Calculated properties

When the (010) surface of Ba2Zn2PAsO [Cm] (4.0 Å film) is calculated with DFT-PBEsol, the E_vac − E_VBM is 3.3 eV.
We ran MS1 on the (110) Cu1 Ga1 Se3 Zr1 surface [Cmcm] (10.8 Å film) and found that its E_vac − E_VBM is 5.0 eV.
We ran sX-LDA on the (11-20) Ga2 Si2 Sr1 surface [P-3m1] (4.2 Å film) (remark: doubtful: this k-mesh is coarse for a metal) and found that its E_vac − E_VBM is 4.1 eV.
When the (100) surface of LiSrBi [Pnma] (12.1 Å film) is calculated with WC, the E_vac − E_VBM is 3.6 eV.